Calculations on the surface dissociation step SiClN(CH3)2* + * → SiN(CH3)2* + Cl* on Si/Ti-terminated Ti5Si3(0001) with RPBE//rev-vdW-DF2 (remark: the program warned about an electronic state; its magnetic state may differ from rev-vdW-DF2's) yield a forward activation barrier from the adsorbed reactant of 1.00 eV.

With r²SCAN, we obtain for Na_Ga in GaAs (charge -2) (remark: such values missed their lab check, which had only other elements; one k-point can split like atoms by about 0.3 eV) an initial-state Ga 2p core-level binding-energy shift relative to the perfect crystal, averaged over 11 atoms 4.0 Å from the defect center of -0.58 eV.

Calculations on cubic Cu in No. 225 (in hydrostatic tension) with RPBE yield a stress under hydrostatic tension at 12% mean linear strain of 17.4 GPa, a stress under hydrostatic tension at 14% mean linear strain of 17.6 GPa, a stress under hydrostatic tension at 16% mean linear strain of 17.4 GPa and a stress under hydrostatic tension at 18% mean linear strain of 17.0 GPa.

Calculations on monoclinic (P21/c) HfO2 with Al on 3.12% and Sc on 3.12% of cation sites and compensating vacancies on 1.56% of O sites (stress-free, one quasi-random Hf30AlScO63 cell) with LDA (remark: not checked against measurements) yield an energy above the polar orthorhombic phase (Pca2_1) of -51.7 meV per formula unit.

With rev-vdW-DF2, we obtain for the band of the Si-O stretch of OH bonded to Si (mixed with the motion of the slab's own bonds; 2 modes per cell) at the reacting site after the step O-H* + HfBr4 → O-HfBr3* + HBr on hydroxylated (101) face of α-cristobalite SiO2 with 4.9 OH nm⁻² present as single silanols (1.6 nm² cell) (remark: not checked against measurements; the product may have lower forms) an infrared intensity I⊥ (per cell, field perpendicular to the surface plane) of 26 km/mol.

Calculations on a free-standing 0.83 nm thick (100) film of IrSi in Pnma (9 atomic layers, both faces Si-terminated and cut 1.00 Å above the next Ir layer) with RPBE on rescaled r2SCAN geometries (remark: this method missed its lab check on elements' work functions) yield a WF of 4.88 eV.

With RPBE//r2SCAN+rVV10, we obtain for the etch step F(g) → F (on the site's own Ge), with none of the surface's bonds parted (the first reaction of F• near the Ge-Ge back bond of (*Ge)2GeF2; once the site has reacted with 1 F2) on F-terminated Si0.5Ge0.5(100)-(2×1) surface with one F per dimer atom (1.22 nm² cell) (remark: r2SCAN+rVV10 missed its lab check on barriers; a barrierless path may exist; another bond may react more easily; its electronic state is in doubt; one random arrangement of the alloy; semilocal DFT tends to lower or remove radicals' barriers; the etchant has already bound at the start; the saddle may be that of another motion) an ETS − EIS of 0.56 eV and a transition-state energy vs. reactants at infinite separation of -2.76 eV.

With rev-vdW-DF2//r2SCAN+rVV10, we obtain for the reaction Mo(CO)6 → Mo(CO)5* + CO* at a full inhibitor layer of butylphosphonic acid (bound by BuPO3H2 → PC4H10O3* + ½ H2; 5.9 per nm²) on clean molybdenum (110) surface (1.54 nm² cell) (remark: not checked against measurements; a surface atom is drawn up, over an unknown barrier; from a constrained structure, not a true saddle; its electronic state is in doubt; the inhibitors move aside, over an unknown barrier) an activation barrier from the adsorbed state of 7.75 eV.